{"compound": "BiGdSr", "space_group": "I4/mmm, No. 139", "method": "r2SCAN+rVV10", "largest site-resolved magnetic moment [Bohr magnetons]": 7.65, "μ_0M_s [T]": 0.92, "spin polarization ratio at the Fermi energy (absolute value) [%]": 40, "lowest energy among non-FM spin configurations, referenced to FM [meV per magnetic atom]": 7}
{"compound": "AlFe4Zr", "space_group": "F-43m, No. 216", "method": "DFT (r2SCAN)", "largest site-resolved magnetic moment [Bohr magnetons]": 2.30, "μ_0M_s [T]": 1.07, "spin polarization ratio at the Fermi energy (absolute value) [%]": 22, "lowest energy among non-FM spin configurations, referenced to FM [meV per magnetic atom]": 72}
{"compound": "CrP2O6", "space_group": "C2/c", "method": "r2SCAN+U", "largest site-resolved magnetic moment [Bohr magnetons]": 3.16, "μ_0M_s [T]": 0.00, "lowest energy among non-FM spin configurations, referenced to FM [meV per magnetic atom]": -11}
{"compound": "gersdorffite-P213 (AsNiS)", "method": "DFT (r2SCAN)", "remark": "the magnetic order is undecided", "largest site-resolved magnetic moment [Bohr magnetons]": 0.30, "μ_0M_s [T]": 0.08, "spin polarization ratio at the Fermi energy (absolute value) [%]": 26, "lowest energy among non-FM spin configurations, referenced to FM [meV per magnetic atom]": 0.0}
{"compound": "B3MnV", "space_group": "Cmcm, No. 63", "method": "DFT (r2SCAN)", "largest site-resolved magnetic moment [Bohr magnetons]": 2.21, "μ_0M_s [T]": 0.00, "spin polarization ratio at the Fermi energy (absolute value) [%]": 0.00, "lowest energy among non-FM spin configurations, referenced to FM [meV per magnetic atom]": -23}
{"compound": "CrGa2", "space_group": "C2/c, No. 15", "method": "DFT (r2SCAN)", "largest site-resolved magnetic moment [Bohr magnetons]": 3.02, "μ_0M_s [T]": 0.00, "spin polarization ratio at the Fermi energy (absolute value) [%]": 0.00, "lowest energy among non-FM spin configurations, referenced to FM [meV per magnetic atom]": -267}
{"compound": "Ba5O12Pa3", "space_group": "P-62m, No. 189", "method": "DFT (r2SCAN)", "remark": "the magnetic order is undecided", "largest site-resolved magnetic moment [Bohr magnetons]": 0.24, "μ_0M_s [T]": 0.03, "spin polarization ratio at the Fermi energy (absolute value) [%]": 100, "lowest energy among non-FM spin configurations, referenced to FM [meV per magnetic atom]": 0.0}
{"compound": "BaMn2Fe4O11", "space_group": "Cc", "method": "r2SCAN+U", "largest site-resolved magnetic moment [Bohr magnetons]": 3.95, "μ_0M_s [T]": 0.36, "lowest energy among non-FM spin configurations, referenced to FM [meV per magnetic atom]": -150}
{"compound": "2H-AgFeO2", "method": "r2SCAN+U", "largest site-resolved magnetic moment [Bohr magnetons]": 4.01, "μ_0M_s [T]": 0.00, "lowest energy among non-FM spin configurations, referenced to FM [meV per magnetic atom]": -13}
{"compound": "Ir2O7Tl2", "space_group": "Fd-3m, No. 227", "method": "DFT (r2SCAN)", "largest site-resolved magnetic moment [Bohr magnetons]": 0.45, "μ_0M_s [T]": 0.17, "spin polarization ratio at the Fermi energy (absolute value) [%]": 97, "lowest energy among non-FM spin configurations, referenced to FM [meV per magnetic atom]": 8}
{"compound": "Ti3O5", "space_group": "C2/m", "method": "DFT (r2SCAN)", "largest site-resolved magnetic moment [Bohr magnetons]": 0.23, "μ_0M_s [T]": 0.00, "spin polarization ratio at the Fermi energy (absolute value) [%]": 0.00, "lowest energy among non-FM spin configurations, referenced to FM [meV per magnetic atom]": -4}
{"compound": "Bi6OsO12", "space_group": "P-1", "method": "DFT (r2SCAN)", "remark": "the magnetic order is undecided", "largest site-resolved magnetic moment [Bohr magnetons]": 0.85, "μ_0M_s [T]": 0.00, "spin polarization ratio at the Fermi energy (absolute value) [%]": 0.00}